Simulation summary

| compound | symmetry | case | theory | result |
|---|---|---|---|---|
| O8 Pd1 Rb1 S2 | P1̄, #2 | - | r2SCAN | hull distance 37 meV per atom; cohesive energy (E_coh) 4.13 eV per atom; density 3.62 g/cc |
| Ni1 Sn1 Te4 | P2/m, #10 | - | r2SCAN+rVV10 | Ni 3d contribution to N(EF) in states per eV per Ni atom 0.37; Sn 5s contribution to N(EF) in states per eV per Sn atom 0.16; Sn 5p contribution to N(EF) in states per eV per Sn atom 0.066; Te 5s contribution to N(EF) in states per eV per Te atom 0.013; Te 5p contribution to N(EF) in states per eV per Te atom 0.38 |
| Ga1 Ge1 Hf2 | P2₁/m, #11 | - | r2SCAN | C44 139 GPa; C55 76.9 GPa; C66 64.9 GPa; C15 -26.1 GPa; C25 15.7 GPa; C35 -7.1 GPa |
| BaLaIn2 | P4/mmm | - | r2SCAN | Vzz at the Ba nucleus -4.03 ×10²¹ V/m²; electric field gradient asymmetry η at the barium nucleus 0.00; magnitude of the Ba quadrupole coupling constant 23.0 MHz; highest Ba NQR frequency 11.5 MHz; Vzz at the La nucleus 9.72 ×10²¹ V/m²; electric field gradient asymmetry η at the lanthanum nucleus 0.00 |
| SrAg2Ga | P63/mmc | - | r2SCAN | ΔHf -0.27 eV per atom |
| Rb3TlRu2O8 | P-3m1 | - | r2SCAN shifted to the HSE06 gap | long-wavelength index of refraction 2.01; electronic dielectric constant 4.05; optical constant n at 589 nm 2.14; long-wavelength birefringence 0.055; optical birefringence at 589 nm 0.054; energy at which direct absorption first reaches 1 per micrometre 2.43 eV |
| La1 Mn4 Si2 | P4₂/mnm, #136 | - | r2SCAN | modulus of rigidity 63.7 GPa; elastic modulus 151 GPa; Poisson's coefficient ν 0.19; density 5.66 g/cc; bulk modulus −V(∂P/∂V) 80.2 GPa; elastic anisotropy (universal index) 0.28 |
| H6 Ir1 Li1 Mg1 | P4̄3m, #215 | - | r2SCAN | 5d orbital population per Ir atom (occupied states) 8.2; occupied Ir 5d band centre relative to the VBM -1.65 eV; 1s orbital population per H atom (occupied states) 1.3; occupied H 1s band centre relative to the VBM -2.70 eV |
| Co1 Mg2 N2 | C2/m, #12 | - | r2SCAN | magnetization M 0.00 Bohr magnetons per atom |
| Ag1 Au3 Ca2 | Cm, #8 | - | r2SCAN | volume 22.4 Å3/atom |
| Fe1 Ti6 Zn2 | P6̄2m, #189 | - | r2SCAN | density of states at the Fermi level 1.19 per eV per atom |
| Ni1 Pt3 Y4 | Pm, #6 | - | r2SCAN | C44 40.4 GPa; C55 33.3 GPa; C66 44.6 GPa; C15 -3.9 GPa; C25 0.0 GPa; C35 2.6 GPa |
| P1 Pt1 Rb1 | P6̄m2, #187 | - | HSE06 | theoretical VBM–CBM gap 0.00 eV |
| Lu1 Na1 O8 Se2 | C2/m, #12 | - | r2SCAN | mh* along b 2.1 m_0; hole effective mass mh* at 10° from the (001) normal 19 m_0 |
| C14H22 | P21/c | - | r2SCAN+SOC | SOC-induced valence-band spin splitting 0.00 meV; valence-band spin-splitting coefficient α 0.00 eV Å; spin splitting of the conduction band 0.00 meV; linear spin-splitting coefficient of the conduction band 0.00 eV Å |
| I8 Mg3 Mn1 | R3̄m, #166 | - | HSE06 | theoretical VBM–CBM gap 3.78 eV |
| Cr1 Fe1 Ga2 Rh4 | P4/mmm, #123 | - | r2SCAN | Vzz at the Rh nucleus 1.19 ×10²¹ V/m²; electric field gradient asymmetry η at the rhodium nucleus 0.23 |
| Ca1 Sb5 Y4 | Immm, #71 | - | r2SCAN+rVV10 | plasma frequency ωp 2.58 eV; vF,rms 5.48 ×10⁵ m/s; ρ·λ 42.6 ×10⁻¹⁶ Ω m²; plasma frequency along the direction where it is lowest 2.06 eV; largest intraband plasma frequency 2.83 eV; figure of merit ρλ along the optimal transport axis 36.4 ×10⁻¹⁶ Ω m² |
| Br6 Li1 Ru1 | C2/m, #12 | - | r2SCAN+rVV10 | volume 26.6 Å3/atom |
| Mn2CrSe4 | P-1 | - | r2SCAN | average volume of manganese atoms by Bader partitioning 11.7 Å³; average volume of chromium atoms by Bader partitioning 10.9 Å³; average volume of selenium atoms by Bader partitioning 26.8 Å³ |
| Cu2 O4 P1 | P1̄, #2 | - | r2SCAN | saturation magnetization 0.009 T; spin polarization at the Fermi level -60 % |
| Co2 Rh1 Se4 | P1̄, #2 | - | r2SCAN | density of states at the Fermi level 0.35 per eV per atom |
| Mn5 Si3 Y1 | Cmcm, #63 | - | r2SCAN | maximum spin moment within an atomic sphere 3.28 μ_B; avg. spin splitting (VBM − 1 eV to VBM) 0.023 eV; splitting between spin-up and spin-down bands averaged over the bottom 1 eV of empty states 0.027 eV; largest transport spin polarization 11 % |
| Ca1 O5 Sn1 V1 | C2/c, #15 | - | HSE06 | theoretical smallest valence-to-conduction band separation at the same k-point 2.92 eV; theoretical energy gap including spin-orbit interaction 2.84 eV |
| Br6 Li1 Nb1 Rb1 | P3̄1c, #163 | - | r2SCAN+rVV10 | ΔHf -1.38 eV per atom |
| Ag4 Au2 Sn1 | C2/m, #12 | Sn-119 Moessbauer spectrometry | r2SCAN | δIS (Sn, rel. to CaSnO₃ or SnO₂) 1.86 mm/s; ΔEQ(Sn) -0.83 mm/s; Vzz at the Sn nucleus 9.97 ×10²¹ V/m²; electric field gradient asymmetry η at the tin nucleus 0.12 |
| Ag1 Al1 Cu1 | C2/m, #12 | - | r2SCAN | Vzz at the Cu nucleus -2.64 ×10²¹ V/m²; electric field gradient asymmetry η at the copper nucleus 0.53; magnitude of the Cu quadrupole coupling constant 14.1 MHz; highest Cu NQR frequency 7.35 MHz; Vzz at the Ag nucleus -1.58 ×10²¹ V/m²; electric field gradient asymmetry η at the silver nucleus 0.90 |
| Ga1 Mg1 Y3 | Cmcm, #63 | - | r2SCAN | ρλ product along the least favorable axis 64.6 ×10⁻¹⁶ Ω m² |
| B2 Mn1 W2 | P4/mbm, #127 | - | r2SCAN | ρλ product along the least favorable axis 17.5 ×10⁻¹⁶ Ω m² |
| Ba1 Ni1 Sr3 | I4mm, #107 | - | r2SCAN+rVV10 | reflectivity at 450 nm 54 %; reflectivity at 550 nm 60 %; reflectivity at 633 nm 59 %; reflectivity at 650 nm 58 % |
| Ga1 Rh2 Sc1 | P4/mmm, #123 | - | r2SCAN | imaginary dielectric function ε2 (interband only) at 0.5 eV 20; imaginary dielectric function ε2 (interband only) at 0.75 eV 41; imaginary dielectric function ε2 (interband only) at 1 eV 44; imaginary dielectric function ε2 (interband only) at 1.25 eV 39; imaginary dielectric function ε2 (interband only) at 1.5 eV 25; imaginary dielectric function ε2 (interband only) at 2 eV 20 |
| Ag2 Br3 Li1 | Cc, #9 | - | r2SCAN+rVV10 | electron effective mass at 7° from the normal to the ab plane 0.32 m_0; electron effective mass along b 0.33 m_0; effective mass mn* for electrons 7° away from the a axis 0.34 m_0 |